First-principles data

DFT (r2SCAN) gives the strontium palladium selenide SrPdSe in Cmcm a D$_{calc}$ of 6.16 g/cc, a signed distance to the hull of all other phases (positive above) of 252 meV/atom and a cohesion energy of 4.14 eV per atom.